Calculated properties

compound & space group & system & theory & remark & substitution energy E_sub [eV] \\
\hline
copper aluminium ditelluride & R-3m & lead atom occupying a copper lattice site, sublattice concentration 1/7 & MACE-MPA-0 (machine-learned potential) & - & 0.0 \\
NiPdSi2 & P2_1/m & platinum atom occupying a palladium lattice site, sublattice concentration 1/8 & r²SCAN+rVV10+SOC & doubtful: it includes the strain energy of another functional's geometry & -0.4 \\
HfSiO4 & F-43m & Ag substituting for Si, 1 in 4 & SevenNet-0 (machine-learned potential) & - & 11.7 \\
cubic diamond (carbon) & - & nitrogen on a lattice site, sublattice concentration 1/54 & DFT (PBEsol) & doubtful: it includes the strain energy of another functional's geometry & 4.1 \\